Simulation summary

Within r²SCAN on HSE06 geometries, Ga_Mg in B1 magnesia (charge 0, spin 1/2, about Oh symmetry, nucleus: O with 6 Mg at 2.10 to 2.11 Å, 3.64 Å from the atom with the most spin, mean of 8 alike) (remark: this charge is never the stable one) is found to have a nuclear quadrupole coupling constant of ¹⁷O of 0.01 MHz and a Voronoi atomic spin population ρ of 0.001 electrons.
The V_O–Mg_Si complex in alpha-quartz silicon dioxide (spin magnetic moments of 0 and 1 μB in charge states 0 and -1, respectively, metastable in charge state 0) was studied in DFT-r2SCAN (remark: it has rearranged away from the named sites; such values missed their lab check), where its Franck–Condon shift dFC in charge state 0, from the geometry of charge state -1 equals 2.14 eV and its Franck–Condon shift dFC in charge state -1, from the geometry of charge state 0 equals 2.84 eV.
thermal ALD of CuAl on Al/Cu-terminated η2-CuAl(001) (axes b < c < a) from Cu(hfac)(cod), then Al(CH3CH(CH2)CH3)3 (doses: 10 Pa for 2 s then 100 Pa for 10 s, with 5 s purges, cod: 1,5-cyclooctadiene, hfac: hexafluoroacetylacetonate) was studied in a mean-field microkinetic model on RPBE//rev-vdW-DF2 (worse than guessing on published processes) (remark: this model missed its lab check; the precursor already loosens a ligand as it lands; the model has no sink for the precursor's carbon, so any that stays limits growth; saturation is unsure, as dense layers rebuild the surface; no growth of CuAl, with solid Al2O3 favoured; that may be false, as this functional puts deposition too far uphill), where its net Al atom uptake per ALD cycle at 100 °C equals 0.00 atoms/nm², its net Cu atom uptake per ALD cycle at 100 °C equals 0.00 atoms/nm², its net Al atom uptake per ALD cycle at 200 °C equals 0.00 atoms/nm², its net Cu atom uptake per ALD cycle at 200 °C equals 0.00 atoms/nm², its net Al atom uptake per ALD cycle at 300 °C equals 0.00 atoms/nm² and its net Cu atom uptake per ALD cycle at 300 °C equals 0.00 atoms/nm².
An O atom (of a hydroxyl; neighbours Zn at 2.05 Å (which has 4 O), Ga at 2.19 Å (5 O), Zn at 2.19 Å (5 O); H at 0.968 Å; 0.97 Å from the defect) at interstitial H (charge -1; as a hydroxyl; nearest metals Zn at 2.5 Å, Zn at 2.6 Å, Ga at 2.7 Å, Zn at 2.7 Å and Ga at 2.7 Å) in amorphous gallium zinc oxide with an atomic Ga:Zn ratio of 1:2 was studied in HSE06 on r²SCAN geometries (remark: such values missed their lab check; a learned potential made the glass; metals trap two of the electrons, and in HSE06 such forms are almost never as stable as charge +1; includes a lasting rearrangement of the glass), where its nuclear quadrupole coupling constant C_Q of ¹⁷O equals -6.76 MHz and its η (EFG) equals 0.33.
An O atom (bonded to 1 In and 3 Zn; 3.32 Å from the defect) at an O vacancy with one H 2.6 Å away (charge -1; as H on metal; the missing O was bonded to 2 In and 1 Zn; the metals nearest to the vacant site are Zn at 1.7 Å, In at 1.7 Å, In at 1.9 Å, In at 3.2 Å and Zn at 3.7 Å) in amorphous indium zinc oxide with an atomic In:Zn ratio of 1:2 was studied in LAK on r²SCAN geometries (remark: such values missed their lab check; a learned potential made the glass; metals trap two of the electrons, and in HSE06 such forms are almost never as stable as charge +1), where its nuclear quadrupole coupling constant C_Q of ¹⁷O equals -2.72 MHz.
the reaction IrO(EtCp)* → IrO* + (EtCp)* on Ir(111) was studied in harmonic transition-state theory on r²SCAN+rVV10//rev-vdW-DF2 (remark: the same calculation in rev-vdW-DF2 missed its lab check on barriers; an adsorbate's ring lies on the surface, and has nearly left its metal; a much lower path may exist; DFT didn't follow the whole path), where its log10 kf(200 °C) in s⁻¹ equals 1.5, its log10 kf(300 °C) in s⁻¹ equals 3.4 and its log10 kf(400 °C) in s⁻¹ equals 4.7.
An In atom (bonded to 5 O; 3.86 Å from the defect) at an O vacancy (charge 0; the missing O was bonded to 4 In; nearest metals In at 1.4 Å, In at 2.1 Å, In at 2.2 Å, In at 2.5 Å and In at 3.8 Å) in amorphous multicomponent oxide with In, Ga and Zn cations in a mole ratio of 10:1:1 was studied in DFT-r2SCAN (remark: not checked against measurements; a learned potential made the glass; it may ionize in a larger cell; with the core hole its sign may differ), where its ΔEB(In 1s, initial state) with respect to the pristine-film In average equals 0.01 eV and its initial-state contribution to the In 1s binding energy shift, referenced to the same atom with no defect present equals -0.16 eV.
The band of the bend of OH bonded to two Al (the 3rd highest in wavenumber of 3 such; one mode per cell) at the reacting site before the step O-H* + HfCl4 → O-HfCl3* + HCl on amorphous Al2O3 with a surface OH density of 7.2 nm⁻² (supercell cross-section 1.1 nm²) was studied in DFT-PBEsol (remark: such values missed their lab check in r2SCAN+rVV10; one small patch, and a learned potential made the glass; other bonds also changed, which the equation doesn't show; less sure, as it couples to atoms that were held), where its harmonic wavenumber equals 736 cm-1.
Within DFT-r2SCAN, the H_i–V_Si complex in zircon-type ZrSiO4 (charge -3, C1 but nearly Cs symmetry, atom: the defect's H, with 1 O as neighbours) is found to have a highest local vibrational mode (LVM) frequency with only this atom allowed to move of 3356 cm-1, a single-atom vibrational frequency along the axis of intermediate stiffness with all other atoms frozen of 987 cm-1 and a lowest principal Einstein frequency of the atom with the rest of the lattice held fixed of 450 cm-1.
The etch step (*N)2SiF2 + HF(g) + HF(g) → (*N)SiF3 + *NH + HF(g) (HF breaking the Si-N back bond, with a second HF as the proton's relay; once the site has reacted with 1 HF) on β-Si3N4(10-10) with 4.5 NH2 and 4.5 NH per nm² (1.32 nm² cell) was studied in HSE06-D3(BJ)//r²SCAN+rVV10, where its lowest unoccupied eigenvalue of the reacted slab, referenced to the vacuum level, with no gas-phase products present equals -1.01 eV.
The H_i–O_As complex in zinc-blende gallium(III) arsenide in F-43m (charge 0, C3v symmetry, local vibrational mode: the highest of 4, mainly a stretch of Ga-H) was studied in DFT-r2SCAN (remark: the cell may be too small), where its harmonic wavenumber equals 2090 cm-1, its harmonic mode frequency ω (64-site supercell, Brillouin zone sampled at one point) equals 2067 cm-1 and its wavenumber ν̃ in the harmonic approximation for ²H on the defect's H site equals 1487 cm-1.
a lone Na atom adsorbed on Cl-covered Si(100)-2×1 (two Cl per dimer, one on each Si atom) was studied in r²SCAN+rVV10 (remark: may depend on the cell and k-mesh), where its shortest distance to an Cl atom at the transition state of the lowest-barrier hop equals 2.55 angstrom, its zTS − z_top(clean) for the lowest-barrier hop equals 1.18 angstrom and its abs(μ_spin) on the adatom (Hirshfeld, easiest-hop saddle) equals 0.00 Bohr magnetons.
Within HISS, O_As in B3 aluminium arsenide (net spin moment: 1 μB for charge 0, 0 μB for charge -1) (remark: one vibration describes it poorly; such barriers missed their lab check, and real ones can be far lower) is found to have a ΔEb for electron capture, q = 0 (classical, from potential energy curves along the configuration coordinate) of 0.01 eV, a nonradiative electron capture barrier in the Marcus approximation, charge state 0 before capture of 0.02 eV and an activation barrier for capture of a hole at charge -1, Marcus model of 0.21 eV.
An O atom (neighbours Ga at 1.89 Å (which has 5 O), Zn at 2.12 Å (5 O), In at 2.24 Å (6 O), In at 2.33 Å (6 O)) in amorphous multicomponent oxide with In, Ga and Zn cations in a mole ratio of 2:3:1 (pristine, quenched model 3, 1 eV broadening, energies calibrated against the measured ZnO peak) was studied in r²SCAN with a full core hole (remark: such values missed their lab check; a learned potential made the glass), where its O K-edge onset energy (σ = 0.25 Mb) equals 531.85 eV, its absorption-weighted mean photon energy ⟨E⟩ at the O K edge from 528 to 548 eV equals 538.31 eV, its O K-edge XAS peak position (1st of 2 peaks) equals 533.2 eV and its O K-edge absorption peak energy (2nd of 2 peaks) equals 538.4 eV.
Within DFT-r2SCAN, an O atom (bonded to 1 Ga and 3 Zn; 3.85 Å from the defect) at two interstitial H from a split H2 (charge 0; as one H on metal and a hydroxyl; the metals nearest to either H are Zn at 1.7 Å, Zn at 1.7 Å, Zn at 2.3 Å, Ga at 2.4 Å and Ga at 2.6 Å) in InGaZnO4 (amorphous, low density, 5.53 g/cm³) (remark: such values missed their lab check; a learned potential made the glass) is found to have a nuclear quadrupole coupling constant C_Q of ¹⁷O of 2.10 MHz and a η (EFG) of 0.36.
The band of the O-H stretch of hydrogen-bonded OH bonded to two Hf (2 modes per cell) at the reacting site before the step O-H* + MoF6 → O-MoF5* + HF on hydroxylated m-HfO2(-111) (2.3 terminal OH and 2.3 μ-OH per nm²) (supercell cross-section 1.3 nm²) was studied in r²SCAN+rVV10 (remark: not checked against measurements; other bonds also changed, which the equation doesn't show), where its infrared intensity per cell for polarization perpendicular to the surface equals 75 km/mol.